When copper antimony diselenide (space group R3m, No. 160) is calculated with PBE, the formation energy is 0.0 eV/atom. As measured, CuSbSe2 (Pnma) has a formation enthalpy of -98.5 kJ/mol (298 K, EMF). When tetragonal silicon disulfide is calculated with PBEsol+D3, the formation energy is -0.9 eV/atom. Experiment gives SiS2 (Ibam) a formation enthalpy of -250.6 kJ/mol (298 K). We ran MACE-MPA-0 (machine-learned potential) on Pb2SnS2Se (space group Imm2, No. 44) and found that its formation energy is -0.5 eV/atom. We ran PBE on Ba2SrZr3O9 (space group Pmm2) and found that its formation energy is -3.3 eV/atom. When TmCo3Ag2 (space group P6/mmm, No. 191) is calculated with PET-OMat-S (machine-learned potential), the formation energy is 0.1 eV/atom. We ran r2SCAN on BST50 (space group R3m, No. 160) and found that its formation energy is -3.4 eV/atom. We ran AM05 on Y2ZnP2Br2 (space group R3m, No. 160) (remark: doubtful: it includes the strain energy of another functional's geometry) and found that its formation energy is -1.1 eV/atom. When Mn3Fe3Ga2 (space group C2/m) is calculated with optB86b-vdW (remark: doubtful: it includes the strain energy of another functional's geometry), the formation energy is -0.1 eV/atom.